Au6LiAg (Cmmm), +0.75% uniaxial strain along [010]; DFT-HSE06; density of states N(E) averaged over approximately EF ± 0.2 eV: 0.235 states/eV per atom; E_strained − E_unstrained: 0.172 meV/atom; σ (uniaxial, tension positive): 0.339 GPa
Nb2W2CN3 (Pmm2); HSE03; density of states N(E) averaged over approximately EF ± 0.2 eV: 0.252 states/eV per atom
Co2Si (P-62m); DFT-r2SCAN; density of states N(E) averaged over approximately EF ± 0.2 eV: 0.225 states/eV per atom; degree of spin polarisation around EF: 2.92 %; largest local spin magnetic moment μ_spin: 1.399 μ_B
MoRu7 (Cmm2); rMS-RPBEl; density of states N(E) averaged over approximately EF ± 0.2 eV: 0.786 states/eV per atom
rock-salt LaO (Fm-3m), -1.5% biaxial strain in the (001) plane; DFT-HSE06; density of states N(E) averaged over approximately EF ± 0.2 eV: 0.396 states/eV per atom; mean Fermi velocity ⟨vF⟩: 9.039 10⁵ m/s
AuZn2Ge (P6_3/mmc); r²SCAN+rVV10; density of states N(E) averaged over approximately EF ± 0.2 eV: 0.375 states/eV per atom
Ir2NiGa (P4/mmm); DFT-r2SCAN; density of states N(E) averaged over approximately EF ± 0.2 eV: 0.739 states/eV per atom; mean Fermi velocity ⟨vF⟩: 3.469 10⁵ m/s; arithmetic mean of the Voigt and Reuss shear moduli: 98.14 GPa; Hill-averaged Young's modulus: 263.0 GPa; elastic constant C11: 462.6 GPa; elastic constant C12: 117.7 GPa
SmIr2Sn2 (I4/mmm); DFT-r2SCAN; density of states N(E) averaged over approximately EF ± 0.2 eV: 1.211 states/eV per atom; degree of spin polarisation around EF: 72.72 %; arithmetic mean of the Voigt and Reuss shear moduli: 51.43 GPa; Hill-averaged Young's modulus: 133.5 GPa; elastic constant C11: 179.4 GPa; elastic constant C12: 79.60 GPa
Au2In (I4/mmm); DFT-HSE06; density of states N(E) averaged over approximately EF ± 0.2 eV: 0.297 states/eV per atom; mean Fermi velocity ⟨vF⟩: 12.52 10⁵ m/s
WRuSiGe3 (Amm2); DFT-PBEsol; density of states N(E) averaged over approximately EF ± 0.2 eV: 0.602 states/eV per atom; arithmetic mean of the Voigt and Reuss shear moduli: 89.41 GPa; Hill-averaged Young's modulus: 230.3 GPa; unscreened plasma energy averaged over polarisation directions: 4.207 eV; orientationally averaged ρλ figure of merit: 11.22 10⁻¹⁶ Ω m²; νH: 0.288
CaAl2Cu4 (I4/mmm), on the lattice of CaMg2Cu4; DFT-PBEsol; density of states N(E) averaged over approximately EF ± 0.2 eV: 0.342 states/eV per atom
TaNb3AsBi3 (Pmm2); HISS+SOC; density of states N(E) averaged over approximately EF ± 0.2 eV: 0.175 states/eV per atom